amorphous Ru65B35 (a-Ru65B35), rapidly cooled from the liquid state; PBEsol (remark: a learned potential made the glass); minimum B–B pair distance r_min 1.71 Å; closest B···Ru contact 2.01 Å; minimum Ru–Ru pair distance r_min 2.39 Å
cubic Ta (space group Im-3m), B atoms randomly occupying interstitial sites, 12.0 for every 100 atomic sites of the perfect crystal; PBEsol; smallest nearest-neighbour separation between boron atoms 2.94 Å; d_min(B–Ta) 2.06 Å; smallest nearest-neighbour separation between tantalum atoms 2.57 Å
orthorhombic NiSi (space group Pnma), random distribution of B on the Si sublattice, Si-site fraction 24%, overall site fraction 12.0/100; PBEsol (remark: a cell changed shape, which a film might not allow); smallest nearest-neighbour separation between boron atoms 2.19 Å; d_min(B–Si) 2.26 Å; d_min(B–Ni) 2.00 Å; smallest nearest-neighbour separation between silicon atoms 2.45 Å; d_min(Si–Ni) 2.19 Å; smallest nearest-neighbour separation between nickel atoms 2.40 Å
hexagonal Ti (space group P63/mmc), B atoms randomly occupying interstitial sites, 6.2 for every 100 atomic sites of the perfect crystal; PBEsol; smallest nearest-neighbour separation between boron atoms 3.10 Å; d_min(B–Ti) 2.12 Å; smallest nearest-neighbour separation between titanium atoms 2.60 Å
cubic CoSi2 (space group Fm-3m), random distribution of B on the Si sublattice, Si-site fraction 18%, overall site fraction 12.1/100; PBEsol (remark: many defects may have changed form on relaxing); smallest nearest-neighbour separation between boron atoms 1.87 Å; d_min(B–Co) 1.89 Å; d_min(B–Si) 2.08 Å; smallest nearest-neighbour separation between cobalt atoms 2.49 Å; d_min(Co–Si) 2.13 Å; smallest nearest-neighbour separation between silicon atoms 2.33 Å
cubic NiSi2 (space group Fm-3m), random distribution of B on the Si sublattice, Si-site fraction 9%, overall site fraction 5.8/100; PBEsol; smallest nearest-neighbour separation between boron atoms 2.72 Å; d_min(B–Ni) 2.15 Å; d_min(B–Si) 2.38 Å; smallest nearest-neighbour separation between nickel atoms 3.25 Å; d_min(Ni–Si) 2.20 Å; smallest nearest-neighbour separation between silicon atoms 2.54 Å